Computed values

We ran RPBE on rescaled r2SCAN geometries (VASP) on Ru on Sc's site at the antiphase boundary on (111) in cubic Al3Sc in Pm-3m, no. 221 (shift vector (1/2)[1-10], taking its bulk site as zero) (remark: not checked against measurements; the reference site may not be converged; a lower structure may be missing) and found that its site energy (1.2 Å from the fault's middle, beside 11 Al and 1 Sc) is -0.808 eV and its site energy (3.5 Å from the fault's middle, beside 12 Al) is -0.124 eV.
When dissociative electron ionisation of isolated ZrCl3(NiPr2) (products: ZrCl3, rearranged NiPr2⁺, 2 e⁻) is calculated with r2SCAN-D4//ωB97X-D3(BJ) (remark: not checked against measurements), the thermochemical threshold energy at 0 K is 8.51 eV.
We ran DFT (r2SCAN) on Cd diffusion by exchange with a vacancy in cubic TiC in Fm-3m, no. 225 (replacing titanium, with a titanium-site vacancy as its partner) and found that its Bader charge of Cd (in the lowest state) is 0.49 e, its magnetic moment of Cd (in the lowest state) is 0 μB, its relaxation volume (in the lowest state) is 3.8 Å³ and its shortest Cd-C distance (in the lowest state) is 2.23 Å.
We ran r2SCAN+rVV10 on the band of the Mo-O stretch of O bonded to Mo and Rh (one mode per cell) at the reacting site after the step MoO2Cl* → MoO2* + Cl* (earlier: MoO2Cl2 dissociates at its bond to Cl) on clean Rh(111) surface (slab model with a cell area of 1.0 nm²) (remark: the product may have lower forms) and found that its mean length of the stretching bonds is 1.790 Å and its Cartesian force constant between the bond's two atoms (along the bond) is 28.3 eV/Å².
We ran RPBE//r2SCAN+rVV10 on the reaction Zn(CH3)2(g) → ZnCH3* + CH3* (dissociative adsorption; ZnCH3 goes to the P atom and CH3 to the In atom) at two bonded surface atoms (bare In and bare P) on clean InP(111)A-2×2 (1.80 nm² cell) (remark: not checked against measurements) and found that its adsorption energy before reaction (negative if bound) is 0.24 eV and its reaction energy (from the separated reactants to the product) is -0.88 eV.
We ran r2SCAN on HSE06 geometries on F substituting for O paired with Ga substituting for Zr in monoclinic ZrO2 in P21/c, no. 14 (charge +1, spin 1/2, on the O site with 3 Zr at a mean 2.09 Å, about C1 symmetry, nucleus: O with 1 Ga at 2.12 Å and 2 Zr at 2.30 to 2.33 Å, with the most spin) (remark: a lower, rearranged state exists) and found that its quadrupole coupling eQVzz/h of ¹⁷O is -13.0 MHz and its net spin on the atom (in its Voronoi cell) is 0.812 electrons.
When an intermediate of the gas-phase reaction Ru(C2H5)Cp(CO)2 + Si(O)(OSiH3)2 → Ru(OSi(OSiH3)2(CH2CH3))Cp(CO)2 (singlet, in which the incoming O or N is bound to a CO's carbon; second reactant: a molecular model of a silanone, which is an Si=O; surface modeled: silica) is calculated with ωB97X-D3(BJ), the Ru-C distance (bond that the reaction breaks) is 2.52 Å, the Ru-C Mayer bond order (bond that the reaction breaks) is 0.25, the Ru-O distance (bond that the reaction forms) is 2.95 Å, the Ru-O Mayer bond order (bond that the reaction forms) is 0.00, the Si-C distance (bond that the reaction forms) is 1.85 Å and the Si-C Mayer bond order (bond that the reaction forms) is 1.02.
When a Zr atom (in a molecule with no bond to the surface; bonded to 4 N) of intact adsorbed Zr(NEtMe)4 on (101)-oriented α-cristobalite SiO2 with a single-silanol surface concentration of 4.9 × 10¹⁴ cm⁻² (adsorption density 0.61 nm⁻²) is calculated with PBEsol ΔSCF on r2SCAN+rVV10 geometries (remark: not checked against measurements; at best metastable, as a reacted form is lower; less sure for a transition metal in a compound), the core-level Zr 3d5/2 binding-energy shift (relative to Zr bonded to 4 N in gaseous Zr(NEtMe)4) is 0.28 eV.